r²SCAN gives As on N's site next to Zn on Ga's site in wurtzite GaN [P63mc] (charge -1) a mean QTAIM charge q(Ga) of 2 atoms 3.7 Å from the centre of the defect of 1.61 e and a mean QTAIM charge q(Ga) of 2 atoms 3.9 Å from the centre of the defect of 1.61 e.

r²SCAN on r²SCAN+rVV10 geometries predicts that a Ga atom (bonded to 3 Cl, and to Si of the surface) of intact adsorbed GaCl3 on clean NiSi(010) slab (Miller indices referred to the Pnma cell with b shortest) (surface concentration Γ = 0.89 nm⁻²) (remark: the thin slab distorts; the surface is metastable, as it has a lower form; partly dissociated, with a bond stretched by over 18%; at best metastable, as a reacted form is lower) has a net Bader charge of the gallium atom in the ground state of 1.03 e, a Bader charge on Ga in the core-hole state, including the charge of the hole of 1.01 e and a screening electrons gained by the adsorbate with the core hole (Bader count, which overstates charge transfer) of 0.90.

r²SCAN gives interstitial Ga diffusion in MoN [#62] (b < c < a) a QTAIM charge of Ga in the ground-state configuration of -0.33 e, a Ga magnetic moment in the lowest-energy configuration of 0 Bohr magnetons, a relaxation volume in the lowest-energy state of 21.0 Å³, a shortest Ga-Mo distance in the lowest-energy state of 2.36 angstrom and a shortest Ga-N distance in the lowest-energy state of 2.60 angstrom.

r²SCAN predicts that Ag_Ga in beta-Ga₂O₃ [#12] (charge state -2, at the Ga site coordinated by 6 O at 1.94–2.07 Å) has a net Bader charge of one gallium atom located 3.1 Å from the center of the defect, for the lower-valued of 2 kinds of site there of 1.90 e, a q_Bader(Ga) at 3.1 Å from the defect centre (mean of 2 atoms, higher-valued of 2 distinct sets there) of 2.00 e, a mean QTAIM charge q(Ga) of 2 atoms 3.3 Å from the centre of the defect of 2.00 e and a Bader effective charge of an individual O atom at a distance of 3.4 Å from the defect center of -1.30 e.

r²SCAN+rVV10 predicts that one Ga atom on free-standing monolayer h-BN with a 21.8° tilt boundary of pentagons and heptagons, with N-N bonds (where it lands from above) has an electrons lost by Ga according to Bader charge analysis of 1.13 e, a μ_Ga (Hirshfeld) of 0.72 Bohr magnetons, a total magnetization of 1 Bohr magnetons and a shortest Ga-N distance of 1.85 angstrom.